Calculated properties

Task: estimate the r2SCAN result for tetragonal Y$_{2}$Zn$_{5}$Ga$_{3}$ in P-4m2.
Answer: colour CIELAB (L*) 80, colour CIELAB (a*) 0.00, colour CIELAB (b*) 1 and colour CIELAB (C*) 1

Task: estimate the r2SCAN result for Ba2Ga3Ge5 in P-4m2.
Answer: colour CIELAB (L*) 81, colour CIELAB (a*) 1, colour CIELAB (b*) -2 and colour CIELAB (C*) 2

Task: estimate the r2SCAN result for orthorhombic IrGe$_{2}$ in Cmce.
Answer: colour CIELAB (L*) 72, colour CIELAB (a*) 4, colour CIELAB (b*) 2 and colour CIELAB (C*) 5

Task: estimate the r2SCAN result for tetragonal Hf$_{2}$NiIr$_{3}$Si$_{4}$ in P-4m2.
Answer: colour CIELAB (L*) 75, colour CIELAB (a*) 3, colour CIELAB (b*) 3 and colour CIELAB (C*) 4

Task: estimate the r2SCAN result for tetragonal CrNiPt$_{2}$ in P4/mmm.
Answer: colour CIELAB (L*) 81, colour CIELAB (a*) -4, colour CIELAB (b*) -5 and colour CIELAB (C*) 6

Q: What does r2SCAN give for hexagonal La$_{5}$Ge$_{3}$C in P6$_{3}$/mcm?
A: The colour CIELAB (L*) is 74, the colour CIELAB (a*) is -2, the colour CIELAB (b*) is 1 and the colour CIELAB (C*) is 3.

Task: estimate the r2SCAN result for monoclinic Ca$_{2}$LaRuC$_{4}$ in C2/m.
Answer: colour CIELAB (L*) 69, colour CIELAB (a*) -4, colour CIELAB (b*) -1 and colour CIELAB (C*) 4

Q: What does r2SCAN give for Sc3Rh4Ga8 in Fm-3m?
A: The colour CIELAB (L*) is 74, the colour CIELAB (a*) is -3, the colour CIELAB (b*) is 4 and the colour CIELAB (C*) is 5.

Task: estimate the r2SCAN result for tetragonal Zr$_{3}$TiCu$_{2}$ in P4/mmm.
Answer: colour CIELAB (L*) 79, colour CIELAB (a*) 2, colour CIELAB (b*) 6 and colour CIELAB (C*) 7

Q: What does r2SCAN give for cubic Sc$_{3}$CSb in Pm-3m?
A: The colour CIELAB (L*) is 65, the colour CIELAB (a*) is 1, the colour CIELAB (b*) is 5 and the colour CIELAB (C*) is 5.

Task: estimate the r2SCAN result for Sc2AuSi3 in Fmmm.
Answer: colour CIELAB (L*) 77, colour CIELAB (a*) -1, colour CIELAB (b*) 4 and colour CIELAB (C*) 4

Q: What does r2SCAN give for cubic Ir$_{2}$CuGa in Fm-3m?
A: The colour CIELAB (L*) is 74, the colour CIELAB (a*) is 0.00, the colour CIELAB (b*) is -1 and the colour CIELAB (C*) is 1.

Task: estimate the r2SCAN result for TbFe4Al8 in I4/mmm.
Answer: colour CIELAB (L*) 75, colour CIELAB (a*) 4, colour CIELAB (b*) 1 and colour CIELAB (C*) 4

Q: What does r2SCAN give for MgTi3 in P-6m2?
A: The colour CIELAB (L*) is 79, the colour CIELAB (a*) is 5, the colour CIELAB (b*) is 2 and the colour CIELAB (C*) is 5.

Task: estimate the r2SCAN result for Y4GeS3 in R-3m.
Answer: colour CIELAB (L*) 64, colour CIELAB (a*) 3, colour CIELAB (b*) 9 and colour CIELAB (C*) 9

Task: estimate the r2SCAN result for monoclinic LaCF in C2/m.
Answer: colour CIELAB (L*) 63, colour CIELAB (a*) 2, colour CIELAB (b*) 19 and colour CIELAB (C*) 20

Task: estimate the r2SCAN result for orthorhombic YRh$_{5}$Si$_{2}$ in Immm.
Answer: colour CIELAB (L*) 80, colour CIELAB (a*) 1, colour CIELAB (b*) 3 and colour CIELAB (C*) 3

Q: What does r2SCAN give for tetragonal FeCoGa$_{2}$ in P4/mmm?
A: The colour CIELAB (L*) is 77, the colour CIELAB (a*) is 1, the colour CIELAB (b*) is 5 and the colour CIELAB (C*) is 5.

Task: estimate the r2SCAN result for orthorhombic Sr$_{2}$GaSn in Amm2.
Answer: colour CIELAB (L*) 72, colour CIELAB (a*) 0.00, colour CIELAB (b*) -2 and colour CIELAB (C*) 2

Task: estimate the r2SCAN result for orthorhombic Nb$_{12}$Pt$_{3}$In in Pmmm.
Answer: colour CIELAB (L*) 84, colour CIELAB (a*) 0.00, colour CIELAB (b*) 0.00 and colour CIELAB (C*) 1

Q: What does r2SCAN+rVV10 give for tetragonal Hg$_{2}$AuInS$_{4}$ in I-42m?
A: The colour CIELAB (L*) is 60, the colour CIELAB (a*) is -1, the colour CIELAB (b*) is 5 and the colour CIELAB (C*) is 5.

Task: estimate the r2SCAN result for tetragonal Mn$_{3}$Pd$_{4}$Sn in I4/mmm.
Answer: colour CIELAB (L*) 79, colour CIELAB (a*) -1, colour CIELAB (b*) 1 and colour CIELAB (C*) 1

Task: estimate the r2SCAN result for tetragonal TaRu$_{4}$Ga$_{3}$ in I4/mmm.
Answer: colour CIELAB (L*) 72, colour CIELAB (a*) 4, colour CIELAB (b*) -5 and colour CIELAB (C*) 6

Q: What does r2SCAN give for tetragonal HfAg in P4/nmm?
A: The colour CIELAB (L*) is 79, the colour CIELAB (a*) is 1, the colour CIELAB (b*) is 0.00 and the colour CIELAB (C*) is 1.